First-principles data

Formula	Symmetry	System	Method	Strong-absorption edge at α = 10 × 10⁴ cm⁻¹ [eV]	Reflectance at 589 nm [%]	Index of refraction at 589 nm	Extinction coefficient at 589 nm	Index of refraction at 193 nm	Extinction coefficient at 193 nm
CsK2TlCl4	P2/m	+1.5% biaxial strain in the (010) plane, other dimensions held	DFT (r2SCAN)	4.896	7.056	1.723	0.000	1.428	0.695
Pb3SnSe3Te	Amm2	-3% biaxial strain in the (001) plane, other dimensions held	TASK	1.655	47.42	5.054	1.343	0.732	1.748
Pb$_2$FeH$_6$	No. 225	-	SCAN	2.758	30.29	3.443	0.126	1.480	2.997
Ba$_2$Pb$_4$TiO$_8$	No. 139	-	DFT (PBEsol)	2.227	27.67	3.160	0.412	1.554	1.554